Computed values

At the r2SCAN with HSE06 band edges level, a Br substitutional on O in cubic Dy2O3 (space group Ia-3) (with the pure elements as reservoirs) (remark: not converged with the cell's size; the guest's 4f shell is frozen; not checked against measurements) shows a formation energy ΔEf with the Fermi level at the center of the bandgap of 3.99 eV and a ground-state defect charge for EF − EV = Eg/2 of 1 e.